DFT results

At the PBEsol level, a single Hf adatom at an A-type step on Hf(0001) shows a first-neighbour Hf distance at the step foot of 2.88 Å and a magnitude of the Hirshfeld spin moment at the step's foot of 0.00 μ_B.